Computed values

HSE06 ΔSCF on r2SCAN geometries predicts that an O atom (neighbours Ga at 1.76 Å (which has 4 O), Zn at 1.96 Å (3 O), Zn at 1.97 Å (3 O); 2.61 Å from the defect) at an O vacancy holding two H (charge 0; as two H on metals; the missing O was bonded to 1 In and 3 Zn; nearest metals Zn at 1.9 Å, In at 2.0 Å, Zn at 2.1 Å, Zn at 2.9 Å and Zn at 3.1 Å) in low-density amorphous InGaZnO4 (4.75 g/cm³) (remark: not checked against measurements; a learned potential made the glass) has a core-level O 1s binding-energy shift (relative to its element's mean in the defect-free film) of -0.59 eV.

HSE06 ΔSCF gives an O atom (bonded to 2 Si at 1.64 to 1.71 Å with an angle of 134°; 2.8 Å from the defect's centre; 2.1 Å into the Si from the interface) at a regular Si-Si bond with added H (charge +1; 1.9 Å into the Si from the interface) in a stack of SiO2 on Si(001) (model 2) (remark: atoms' shifts narrowly missed their lab check; one small model of the interface) a core-level O 1s binding-energy shift (relative to the same atom without the defect) of 0.75 eV.

PBEsol ΔSCF on HSE06 geometries gives an O atom (bonded to 1 Si at 1.61 Å and 2 In at 2.17 to 2.22 Å; 0.5 Å into the amorphous InGaZnO4 from the interface) in a stack of amorphous InGaZnO4 with an amorphous SiO2 overlayer (model #2) (remark: atoms' shifts narrowly missed their lab check; one small model of the interface) a core-level O 1s binding-energy shift (relative to the mean line inside the amorphous InGaZnO4) of 0.76 eV, an initial-state part of the O 1s shift (relative to the mean line inside the amorphous InGaZnO4) of -0.02 eV and a final-state (screening) part of the O 1s shift (relative to the mean line inside the amorphous InGaZnO4) of 0.78 eV.

LAK ΔSCF on r2SCAN geometries gives an O atom (neighbours Ga at 1.81 Å (which has 4 O), Zn at 2.04 Å (4 O), In at 2.13 Å (5 O)) in amorphous mixed oxide of indium, gallium and zinc in the atomic proportions 1:1:2 (melt-quench model no. 2, without defects) (remark: not checked against measurements; a learned potential made the glass) a core-level O 1s binding-energy shift (relative to its element's mean in the defect-free film) of -0.42 eV.